{"compound": "CHCCCHCO adsorbed on the Ir (100) facet", "method": "r2SCAN+rVV10//rev-vdW-DF2", "remark": "the same calculation in rev-vdW-DF2 missed its lab check", "reaction energy to form it from the gases CH4, H2O and H2 [eV]": 5.99}
{"compound": "CH2CH2OH on the cymene-covered Ru(0001) surface (0.6 cymene nm⁻²)", "system": "1.59 nm² cell, cymene: p-cymene", "method": "optB88-vdW//rev-vdW-DF2", "remark": "the same calculation in rev-vdW-DF2 missed its lab check on clean surfaces", "reaction energy to form it from the gases CH4, H2O and H2 [eV]": 1.33}